Computed values

[HISS] L12 Ni3Mn (Pm-3m, no. 221), uniaxial strain ε = -2% along [001] (remark: doubtful: the run may have ended in a false, metastable or unconverged electronic or spin state): density of states within about 0.2 eV of the Fermi energy = 0.297 states/eV per atom, electron spin polarization in an energy window around E_F = -27.49 %, strain-induced change in total energy = 0.590 meV/atom, tension-positive uniaxial stress = -1.294 GPa
[BEEF-vdW] SnPt2Ca2 (Immm, no. 71): density of states within about 0.2 eV of the Fermi energy = 0.550 states/eV per atom
[LDA] In2B3As3Sb2 (Imm2), at 16 GPa: density of states within about 0.2 eV of the Fermi energy = 0.344 states/eV per atom
[PBEsol] In4LaCa (Imm2, no. 44): density of states within about 0.2 eV of the Fermi energy = 0.567 states/eV per atom
[optB86b-vdW] Ru3Pt2Ni (P4/mmm), +1.5% biaxial strain in the (100) plane, other dimensions held: density of states within about 0.2 eV of the Fermi energy = 1.422 states/eV per atom, strain-induced change in total energy = 11.73 meV/atom, average in-plane stress (tensile positive) = 9.052 GPa
[HSE06] Zr2TiTe6 (C2/m): density of states within about 0.2 eV of the Fermi energy = 0.192 states/eV per atom
[r²SCAN] 1T-TaSe2 (P-3m1): density of states within about 0.2 eV of the Fermi energy = 0.515 states/eV per atom, Fermi velocity averaged over the Fermi surface = 5.247 10⁵ m/s
[r²SCAN] AlGa2N2P (P3m1, no. 156), (11-20) biaxial strain, ε = -2%: density of states within about 0.2 eV of the Fermi energy = 0.045 states/eV per atom, intraband plasma frequency ω_p (isotropic average) = 1.534 eV, ⟨ρλ⟩ (orientational average) = 117.0 10⁻¹⁶ Ω m², strain-induced change in total energy = 10.79 meV/atom, average in-plane stress (tensile positive) = -6.457 GPa
[HSE06] Sn2AuNi2 (P3m1, no. 156), 3 GPa: density of states within about 0.2 eV of the Fermi energy = 0.289 states/eV per atom
[HSE06] BaFe2PAs (I4mm): density of states within about 0.2 eV of the Fermi energy = 0.293 states/eV per atom, Hill-averaged shear modulus G_H = 57.59 GPa, polycrystalline Young's modulus (Hill) = 142.6 GPa, C11 = 212.2 GPa, C12 = 32.57 GPa, C13 = 64.46 GPa
[r²SCAN] AlNb2Ti (P4_2/mmc, no. 131): density of states within about 0.2 eV of the Fermi energy = 1.269 states/eV per atom
[PBEsol] LaPtGe2Sn (I4mm, no. 107): density of states within about 0.2 eV of the Fermi energy = 0.284 states/eV per atom, Hill-averaged shear modulus G_H = 27.70 GPa, polycrystalline Young's modulus (Hill) = 75.96 GPa, C11 = 135.6 GPa, C12 = 95.33 GPa, C13 = 71.86 GPa